DFT results

Within DD-r2SCANH, Sr<sub>2</sub>HfSnO<sub>6</sub> (No. 12) is found to have a calculated energy band gap of 7.18 eV.
In<sub>5</sub>Al<sub>3</sub>Sb<sub>8</sub> (No. 8) was studied in r2SCAN+SOC, where its calculated direct band gap equals 0.495 eV.
Within r2SCAN+rVV10, LiTlS (P4/nmm) is found to have a lattice thermal conductivity at 300 K, averaged over x, y and z of 1.134 W m⁻¹ K⁻¹, a lattice thermal conductivity perpendicular to the c axis at 300 K of 1.495 W m⁻¹ K⁻¹, a κ<sub>L</sub>,c(300 K) of 0.413 W m⁻¹ K⁻¹ and an isotopically pure lattice thermal conductivity κ<sub>pure</sub> at 300 K, averaged over x, y and z of 1.168 W m⁻¹ K⁻¹.
CoCrF<sub>6</sub> (No. 148) was studied in DFT (r2SCAN) (remark: not the ground state), where its D(E) averaged from about 0.2 eV below to about 0.2 eV above E<sub>F</sub> equals 1.327 states/eV per atom, its spin polarization near E<sub>F</sub> equals 3.66 % and its maximum local spin moment equals 3.024 Bohr magnetons.
Sc<sub>4</sub>AlN<sub>5</sub> (No. 71) was studied in DFT (PBEsol), where its minimum optical phonon frequency ω<sub>min</sub> at the Γ point (imaginary modes negative) equals 100.1 cm-1.
Within TM, AuAsTe (No. 8) (remark: doubtful: it includes the strain energy of another functional's geometry) is found to have a ΔH<sub>f</sub> of 0.05 eV atom⁻¹.
Within DFT (PBEsol), SrNiCuGa (No. 160) is found to have a ΔH<sub>f</sub> of -0.30 eV atom⁻¹.
LaPtAl<sub>4</sub>Ge<sub>2</sub> (No. 166) (keeping the LaNiAl<sub>4</sub>Ge<sub>2</sub> lattice) was studied in HSE12, where its D(E) averaged from about 0.2 eV below to about 0.2 eV above E<sub>F</sub> equals 0.161 states/eV per atom.